r2SCAN run on monoclinic AgIn6Ga3 [P21/c] finished: per-atom electron population of the occupied Ag(4d) states = 9.7, normalized first moment of the occupied Ag 4d projected density of states about E_F = -5.46 eV, per-atom electron population of the occupied In(5s) states = 1.2, normalized first moment of the occupied In 5s projected density of states about E_F = -4.88 eV, per-atom electron population of the occupied In(5p) states = 1.7, normalized first moment of the occupied In 5p projected density of states about E_F = -3.51 eV
r2SCAN run on Sc4CuC2Sb [P-6m2] finished: total spin moment M_spin with spin–orbit coupling (SOC) = 0.87 μB per formula unit
r2SCAN run on GdYScSbO7 [Imma] finished: mean Gd spin magnetic moment including the spin polarization it induces = 7 μB
r2SCAN run on orthorhombic CaYPd2Si4 [Amm2] finished: R at λ = 450 nm = 40 %, R at λ = 550 nm = 45 %, R at λ = 633 nm = 45 %, R at λ = 650 nm = 44 %
r²SCAN+U run on double perovskite Sr2ErMoO6 finished: mean Mo spin magnetic moment including the spin polarization it induces = 1 μB
HSE06 run on tetragonal Li6FeO4 [P42/nmc] finished: max. abs. magnetic moment per Fe atom (within atomic spheres) = 3.29 μB
r2SCAN run on hexagonal ZrV6Ge6 [P6/mmm] finished: V quadrupolar coupling magnitude = 7.75 MHz, highest-frequency V NQR line = 1.58 MHz
r2SCAN run on In2Ga4Al [Cmmm] finished: Fermi-level density of states = 0.39 per eV per atom
r²SCAN+rVV10 run on orthorhombic Gd5Bi3 [Pnma] finished: per-atom electron population of the occupied Bi(6p) states = 3.7, normalized first moment of the occupied Bi 6p projected density of states about E_F = -2.79 eV
r2SCAN run on RbBaF6 [Pm-3] finished: ΔE to next VB (same spin) = 0.00 eV
r²SCAN+rVV10 run on rhombohedral RbKSc2Br8 [R-3] finished: volume = 36.3 A^3/atom
r2SCAN run on tetragonal CaY2CSb [P4/mmm] finished: normalized first moment of the occupied Sb 5p projected density of states about E_F = -3.45 eV
r2SCAN run on cubic Ni4Zn9 [I-43m] finished: per-atom electron population of the occupied Ni(3d) states = 9.0, normalized first moment of the occupied Ni 3d projected density of states about E_F = -1.90 eV, per-atom electron population of the occupied Zn(3d) states = 10, normalized first moment of the occupied Zn 3d projected density of states about E_F = -7.68 eV
r2SCAN run on cubic Ba2InZrO6 [Fm-3m] finished: L* = 26, CIE a* = 2, b* value = -12, chroma (C*_ab) = 12
r²SCAN+rVV10 run on triclinic WS8Cl6 [P-1] finished: E_coh with spin-orbit coupling = 3.20 eV per atom
r²SCAN+U run on MnNbO4 [C2/m] finished: electron density-of-states effective mass = 2.6 m₀, conduction-band effective DOS at 300 K = 1.1e+20 per cm³, energy difference from the first conduction band to the next with the same spin = 0.18 eV, hole eff. mass = 3.8 m₀, hole DOS mass m_dh = 6.6 m₀, 300 K effective density of valence-band states N_V = 4.3e+20 per cm³
r²SCAN+rVV10 run on monoclinic SrPdBr5 [C2/c] finished: formation energy per atom = -1.20 eV per atom
r2SCAN run on orthorhombic Ag5In2 [Cccm] finished: L* = 90, CIE a* = 1, b* value = -1, chroma (C*_ab) = 2
r2SCAN run on tetragonal Sr2CaPt4Ge3 [P-4m2] finished: R at λ = 450 nm = 38 %, R at λ = 550 nm = 45 %, R at λ = 633 nm = 46 %, R at λ = 650 nm = 48 %
r²SCAN+rVV10 run on triclinic C17H18O3S [P-1] finished: hole effective mass at 6° from [1−11] = 24 m₀
r2SCAN run on orthorhombic Sc2ZrPd4Si4 [Immm] finished: nearest-neighbour Pd–Si distance = 2.41 Å, nearest-neighbour Sc–Si distance = 2.85 Å, nearest-neighbour Zr–Si distance = 2.86 Å
r2SCAN run on monoclinic Na3MnCr2Se6 [C2/m] finished: volume = 21.0 A^3/atom
r2SCAN run on tetragonal Ni4Zn5 [I4/mmm] finished: G-modulus = 58.9 GPa, Young modulus = 157 GPa, Poisson's ratio (μ) = 0.33, crystal density = 8.73 g/cc, incompressibility K = 157 GPa, A^U = 1.6
r²SCAN+rVV10 run on K2Na3TlBr6 [C2/m] finished: calculated E_g^dir (with SOC) = 3.77 eV